DFT results

compound, space group, system, method, remark, result, measured
A15 Mo3Pt, Pm-3n, at 20 GPa, HSE12s, -, calculated band gap 0.00 eV, "Mo3Pt (A15, Pm-3n) at ambient pressure: band gap = 0 eV (a metal, no gap)"
hexagonal CoNiSi, "P6_3/mmc, no. 194", -, optB88-vdW, "doubtful: the average over energy may be far from the value at the Fermi level itself, and can even change the other way", density of states within about 0.2 eV of the Fermi level 0.715 states/eV per atom, -